According to r²SCAN-D4//rev-vdW-DF2, solid Cr(C14H24N)2 (C14H24N has SMILES Cc1c(C(C)(C)C)[n-]c(C(C)(C)C)c1C) (molecular solid crystallizing in P21/c, primitive cell containing 4 formula units) (remark: the same calculation in rev-vdW-DF2 missed its lab check on differences between like compounds) has a magnitude of the static lattice energy (vibrations neglected) of 111.8 kJ mol⁻¹, a heat of sublimation at 298 K (approximated as static energy − 2RT) of 106.8 kJ mol⁻¹ and a static sublimation energy (D4 dispersion term only) of 87.2 kJ mol⁻¹.

At the r²SCAN+rVV10 level, ZrCl4 on clean InAs(110) (molecular adsorption, coverage 0.64 nm⁻²) shows a Q_Bader(adsorbate), net of -0.29 e and a vacuum level shift ΔE_vac due to adsorption of 0.46 eV.

According to LAK on r²SCAN geometries, an O atom (bonded to 4 In and 1 Zn; 3.46 Å from the defect) at an O vacancy (charge +2; the missing O was bonded to 2 In and 1 Zn; nearest metals Zn at 2.3 Å, In at 2.5 Å, In at 2.9 Å, Zn at 3.2 Å and In at 3.2 Å) in amorphous In-Zn-O with In:Zn = 5:1 (remark: such values missed their lab check; a learned potential made the glass) has a ¹⁷O C_Q of -1.90 MHz.

At the LAK on r²SCAN geometries level, an O atom (bonded to 1 Ga and 3 Zn; 3.40 Å from the defect) at an O vacancy holding one H (charge -1; as H on metal; the missing O was bonded to 2 In and 2 Zn; nearest metals In at 2.0 Å, Zn at 2.0 Å, In at 2.1 Å, Zn at 2.3 Å and Ga at 3.4 Å) in amorphous oxide with a metal composition of In:Ga:Zn = 2:1:2 (remark: such values missed their lab check; a learned potential made the glass; it may ionize in a larger cell; metals trap two of the electrons, and in HSE06 such forms are almost never as stable as charge +1) shows a ¹⁷O C_Q of -1.46 MHz.

At the harmonic transition-state theory on r²SCAN+rVV10//rev-vdW-DF2 level, the reaction Al(EtCp)Cl2* → AlCl2* + (EtCp)* on Al-terminated Ni2Al3(10-11) (remark: the same calculation in rev-vdW-DF2 missed its lab check on barriers) shows a base-10 logarithm of the forward reaction rate constant in s⁻¹ at 200 °C of 7.3, a base-10 logarithm of the forward reaction rate constant in s⁻¹ at 300 °C of 8.1, a base-10 logarithm of the forward reaction rate constant in s⁻¹ at 400 °C of 8.6, a 300 °C reverse rate constant per site at unit coverages, log10(k/s⁻¹) of 6.8 and a log10 of the fraction of gas-phase collisions with the surface that lead to reaction at 300 °C of 0.0.

According to r²SCAN, a complex of a C substitutional on S and a Mo substitutional on W in 2H-tungsten(IV) sulfide (2H, expt. lattice, 0 charge state) (remark: such values missed their lab check, which had only other elements) has a ΔE_B(S 2p) w.r.t. perfect bulk (initial-state approx., 1 atom, 2.3 Å from defect center) of -0.05 eV, an initial-state W 4f BE shift vs. the perfect crystal (avg. of 2 atoms, 2.4 Å from defect center) of -0.21 eV, an initial-state S 2p BE shift vs. the perfect crystal (avg. of 2 atoms, 2.6 Å from defect center) of -0.08 eV, an initial-state S 2p BE shift vs. the perfect crystal (avg. of 2 atoms, 3.2 Å from defect center) of -0.10 eV, an initial-state W 4f BE shift vs. the perfect crystal (avg. of 2 atoms, 3.3 Å from defect center) of -0.04 eV and a ΔE_B(S 2p) w.r.t. perfect bulk (initial-state approx., 1 atom, 3.4 Å from defect center) of -0.04 eV.

At the rev-vdW-DF2 level, an ordered monolayer of the phosphonic acid C6H2F5O3P (R-PO(OH)2 → RPO3H* + ½ H2, R = pentafluorophenyl) on bare Ta(110) (3.72 molecules per nm², 2 per cell) (remark: this kind of calculation missed its lab check; such tilts were far too large) shows an average tail tilt angle from the surface normal of 21.5 °.

At the HSE06 ΔSCF on r²SCAN+rVV10 geometries level, a surface O atom (bonded to 2 Hf; 0.2 Å below the adsorbate-free surface's top heavy atom) beside reacted SiCl4 (split into Cl3Si (on Hf and O) and Cl (on Hf)) on clean m-HfO2(001) (coverage = 0.95/nm2) (remark: its lab check passed, but had no case like this; the surface is metastable, as it has a lower form; includes a rearrangement of the slab; other products may be lower) shows an O 1s BE (vs. E_vac of the adsorbate-free surface, one-point calibration to experiment) of 534.98 eV and an O 1s binding energy shift relative to the substrate peak of -1.07 eV.